Crystal, Space group, Method, Remark, Result
Hf1 Mg1 Zn2, "Fm-3m, no. 225", HSE06 hybrid DFT, -, stiffness matrix element C44 68.88 GPa; Poisson's ratio from the Hill-averaged bulk and shear moduli 0.248; vL (polycrystal) 4.435 km s⁻¹; polycrystalline transverse sound velocity 2.566 km s⁻¹; Debye temperature (elastic) 326.4 K
Bi1 Li1 Sr1, "P63/mmc, no. 194", SevenNet-l3i5+D3(BJ) (machine-learned potential), -, stiffness matrix element C44 19.91 GPa; Poisson's ratio from the Hill-averaged bulk and shear moduli 0.279; vL (polycrystal) 3.235 km s⁻¹; polycrystalline transverse sound velocity 1.792 km s⁻¹; Debye temperature (elastic) 194.2 K
BeAg2PbS4, I-4, DFT (PBEsol), -, stiffness matrix element C44 24.03 GPa; Poisson's ratio from the Hill-averaged bulk and shear moduli 0.369; vL (polycrystal) 4.096 km s⁻¹; polycrystalline transverse sound velocity 1.868 km s⁻¹; Debye temperature (elastic) 226.3 K
Ti3NbZn2, P4/mmm, PET-OMat-S (machine-learned potential), -, stiffness matrix element C44 63.42 GPa; Poisson's ratio from the Hill-averaged bulk and shear moduli 0.364
Ba3 O6 Ti2, "I4/mmm, no. 139", MACE-MPA-0 (machine-learned potential), -, stiffness matrix element C44 35.98 GPa; Poisson's ratio from the Hill-averaged bulk and shear moduli 0.248; vL (polycrystal) 4.771 km s⁻¹; polycrystalline transverse sound velocity 2.763 km s⁻¹; Debye temperature (elastic) 358.0 K
Au1 Br1 O2 Sr2, "R-3m, no. 166", PET-OMAD-S (machine-learned potential), -, stiffness matrix element C44 12.65 GPa; Poisson's ratio from the Hill-averaged bulk and shear moduli 0.349; vL (polycrystal) 3.509 km s⁻¹; polycrystalline transverse sound velocity 1.691 km s⁻¹; Debye temperature (elastic) 200.2 K
Cs1 Li1 O4 Os1, "I-4, no. 82", MACE-MPA-0 (machine-learned potential), -, stiffness matrix element C44 6.04 GPa; Poisson's ratio from the Hill-averaged bulk and shear moduli 0.333; vL (polycrystal) 2.841 km s⁻¹; polycrystalline transverse sound velocity 1.421 km s⁻¹; Debye temperature (elastic) 171.0 K
Co1 Pd2 Pt2, "I4mm, no. 107", EAM (force field), -, stiffness matrix element C44 90.31 GPa; Poisson's ratio from the Hill-averaged bulk and shear moduli 0.377; vL (polycrystal) 4.643 km s⁻¹; polycrystalline transverse sound velocity 2.062 km s⁻¹; Debye temperature (elastic) 287.1 K
Ga1 O4 P1, "I-4, no. 82", PET-OMAD-S (machine-learned potential), -, stiffness matrix element C44 27.82 GPa; Poisson's ratio from the Hill-averaged bulk and shear moduli 0.157; vL (polycrystal) 4.213 km s⁻¹; polycrystalline transverse sound velocity 2.688 km s⁻¹; Debye temperature (elastic) 355.8 K
ordered In0.2Ga0.8P0.2As0.8, "R3m, no. 160", PET-OMAD-S+D3(BJ) (machine-learned potential), -, "stiffness matrix element C44 29.64 GPa; Poisson's ratio from the Hill-averaged bulk and shear moduli 0.287; theoretical Vickers hardness (Hv, empirical model) 5.143 GPa; vL (polycrystal) 4.617 km s⁻¹; polycrystalline transverse sound velocity 2.525 km s⁻¹; Debye temperature (elastic) 296.9 K"
ordered RbGaSi0.5Ge0.5, "P-6m2, no. 187", MACE-MPA-0 (machine-learned potential), -, stiffness matrix element C44 14.21 GPa; Poisson's ratio from the Hill-averaged bulk and shear moduli 0.233; vL (polycrystal) 3.936 km s⁻¹; polycrystalline transverse sound velocity 2.322 km s⁻¹; Debye temperature (elastic) 246.8 K
Cl2 Fr1 K1, "R-3m, no. 166", PET-MAD-S 1.6+D3(BJ) (machine-learned potential), -, stiffness matrix element C44 10.91 GPa; Poisson's ratio from the Hill-averaged bulk and shear moduli 0.288; vL (polycrystal) 2.602 km s⁻¹; polycrystalline transverse sound velocity 1.419 km s⁻¹; Debye temperature (elastic) 141.0 K
Al1 Mo3 Pt1 Ti3, "R3, no. 146", PET-MAD-S 1.6 (machine-learned potential), -, stiffness matrix element C44 95.63 GPa; Poisson's ratio from the Hill-averaged bulk and shear moduli 0.294; vL (polycrystal) 5.786 km s⁻¹; polycrystalline transverse sound velocity 3.127 km s⁻¹; Debye temperature (elastic) 416.8 K
Bi2 Fe1, "I4/mcm, no. 140", PET-OMat-S (machine-learned potential), -, stiffness matrix element C44 13.36 GPa; Poisson's ratio from the Hill-averaged bulk and shear moduli 0.385; vL (polycrystal) 2.878 km s⁻¹; polycrystalline transverse sound velocity 1.246 km s⁻¹; Debye temperature (elastic) 145.9 K
NbSbO5, P4/n, PET-OMat-S (machine-learned potential), -, stiffness matrix element C44 36.13 GPa; Poisson's ratio from the Hill-averaged bulk and shear moduli 0.191; vL (polycrystal) 4.486 km s⁻¹; polycrystalline transverse sound velocity 2.773 km s⁻¹; Debye temperature (elastic) 374.5 K
As1 Bi4 Ga2 In3, "R3m, no. 160", DFT (PBEsol), -, stiffness matrix element C44 15.08 GPa; Poisson's ratio from the Hill-averaged bulk and shear moduli 0.326; vL (polycrystal) 2.990 km s⁻¹; polycrystalline transverse sound velocity 1.520 km s⁻¹; Debye temperature (elastic) 157.4 K
Hg2 Mg1 Te3, "I-4m2, no. 119", DFT (PBEsol), -, stiffness matrix element C44 17.76 GPa; Poisson's ratio from the Hill-averaged bulk and shear moduli 0.353; vL (polycrystal) 2.946 km s⁻¹; polycrystalline transverse sound velocity 1.406 km s⁻¹; Debye temperature (elastic) 145.2 K
Al1 Cd2 Cu1 S4, "I-4, no. 82", rev-vdW-DF2, doubtful: the result may have an error that comes from the set-up or the analysis, stiffness matrix element C44 -19.27 GPa
Pb4 S4 Se1 Sn1, "R3m, no. 160", SevenNet-l3i5 (machine-learned potential), -, stiffness matrix element C44 33.95 GPa; Poisson's ratio from the Hill-averaged bulk and shear moduli 0.305; vL (polycrystal) 3.400 km s⁻¹; polycrystalline transverse sound velocity 1.801 km s⁻¹; Debye temperature (elastic) 199.1 K
Li1 Pt1 Sn1 Zn1, "F-43m, no. 216", DFT-LDA, -, stiffness matrix element C44 61.36 GPa; Poisson's ratio from the Hill-averaged bulk and shear moduli 0.386
Ir2InGa, P4/mmm, MACE-MPA-0 (machine-learned potential), -, stiffness matrix element C44 63.55 GPa; Poisson's ratio from the Hill-averaged bulk and shear moduli 0.358; vL (polycrystal) 4.428 km s⁻¹; polycrystalline transverse sound velocity 2.082 km s⁻¹; Debye temperature (elastic) 279.1 K
C3 Hf3 Ta2 V1, "P3m1, no. 156", PET-OMAD-S (machine-learned potential), -, stiffness matrix element C44 69.38 GPa; Poisson's ratio from the Hill-averaged bulk and shear moduli 0.272; vL (polycrystal) 4.810 km s⁻¹; polycrystalline transverse sound velocity 2.692 km s⁻¹; Debye temperature (elastic) 368.0 K
Ca2 Ir1 Pt3, "R-3m, no. 166", PET-OMat-S (machine-learned potential), -, stiffness matrix element C44 60.11 GPa; Poisson's ratio from the Hill-averaged bulk and shear moduli 0.289; vL (polycrystal) 4.245 km s⁻¹; polycrystalline transverse sound velocity 2.312 km s⁻¹; Debye temperature (elastic) 288.9 K
Ga1 P1 Si1 Te1, "P3m1, no. 156", PET-OMat-S+D3(BJ) (machine-learned potential), -, stiffness matrix element C44 22.48 GPa; Poisson's ratio from the Hill-averaged bulk and shear moduli 0.204